First-principles data

Within r2SCAN+rVV10, the band of the bend of OH bonded to Si (mixed with the Si-O stretch of OH bonded to Si; the lower in wavenumber of 2 such; 2 modes per cell) at the reacting site after the step Hf-O-H* + AlMe3 → Hf-O-AlMe2* + CH4 (earlier: HfCl4 binds at O-H and loses Cl as HCl, then H2O replaces the grafted group's Cl with OH, releasing HCl (three times)) on α-cristobalite SiO2(101) with 4.9 single silanols per nm² (1.6 nm² cell) (remark: such values missed their lab check in r2SCAN+rVV10; the product may have lower forms) is found to have a harmonic vibrational frequency of the band's lowest mode of 876 cm-1, a harmonic wavenumber of the highest mode in the band of 908 cm-1, a harmonic infrared absorption frequency for surface-normal polarisation of 891 cm-1 and a harmonic frequency for in-plane polarization of 897 cm-1.